DFT results

With PBEsol, we obtain for CrO$_5$P (Pnma) a magnetisation μ0M in PBEsol of 0.00 T.